Calculated properties

1. CH<sub>3</sub>OH(a) → CH<sub>3</sub>(a) + OH(a) on fluorine-precovered molybdenum (110) at 10.7 F nm⁻², slab cell with a surface area of 1.12 nm²: harmonic transition-state theory on RPBE//rev-vdW-DF2 (remark: the layer has a lower arrangement that the search missed; counts from the reactant's rearranged layer; the top may be too high, as its layer is in a higher form than the reactant's; any barrier to entering the layer is left out) log10 of the probability of reaction per impinging gas molecule at 300 °C, provided the layer does not block it -13.4
2. reaction Ru(dmbd)(CO)3* → Ru(CO)3* + dmbd* on Ru(0001) precovered with 0.6 dmbd per nm², 1.59 nm² cell, dmbd: 2,3-dimethylbutadiene: harmonic transition-state theory on RPBE//rev-vdW-DF2 (remark: DFT didn't follow the whole path; may be too fast, as any rise to the separated fragments isn't counted) log10 of the probability of reaction per impinging gas molecule at 300 °C, provided the layer does not block it -9.8
3. bond cleavage in MoF<sub>6</sub>* forming MoF<sub>5</sub>* + F* on Si-terminated tetragonal MoSi<sub>2</sub>(112) after preadsorption of 9.7 F atoms nm⁻², slab cell with a surface area of 1.24 nm²: harmonic transition-state theory on rev-vdW-DF2 (remark: this method missed its lab check on clean surfaces' barriers; the barrier may be too high, as the path starts above the reactants' lowest state; the surface itself rearranges; the layer rearranges into a higher form than its reference, and a lower one may exist; may include a further rebuilding of the surface; any barrier to entering the layer is left out) log10 of the probability of reaction per impinging gas molecule at 300 °C, provided the layer does not block it -0.2
4. HCl* dissociation into Cl* and H* on N-covered Rh(111) (6.0 N atoms nm⁻²), slab cell with a surface area of 1.01 nm²: harmonic transition-state theory on rev-vdW-DF2 (remark: this method missed its lab check on clean surfaces' barriers; the layer has a lower arrangement that the search missed; the layer rearranges into a lower form than its reference; any barrier to entering the layer is left out) log10 of the probability of reaction per impinging gas molecule at 300 °C, provided the layer does not block it 0.0
5. reaction Ir(EtCp)(cod)* → Ir(cyclo[C(CHCH3)CHCHCHCH])(cod)* + H* on Ir(111) precovered with 3.7 NH per nm², 1.61 nm² cell, cod: 1,5-cyclooctadiene: harmonic transition-state theory on optB88-vdW//rev-vdW-DF2 (remark: the same calculation in rev-vdW-DF2 missed its lab check on clean surfaces' barriers; the search may have missed a lower arrangement of the layer; any barrier to entering the layer is left out; may be too fast, as any rise to the separated fragments isn't counted) log10 of the probability of reaction per impinging gas molecule at 300 °C, provided the layer does not block it -2.9
6. the reaction Cu(hfac)2* → Cu(CF3C(O)CC(CF3)O)(hfac)* + H* on Al-terminated θ-CuAl2(001) precovered with 0.5 hfac per nm², 1.83 nm² cell, hfac: hexafluoroacetylacetonate: harmonic transition-state theory on r2SCAN+rVV10//rev-vdW-DF2 (remark: the same calculation in rev-vdW-DF2 missed its lab check on clean surfaces' barriers; the surface itself rearranges; may be too fast, as any rise to the separated fragments isn't counted) log10 of the probability of reaction per impinging gas molecule at 300 °C, provided the layer does not block it 0.0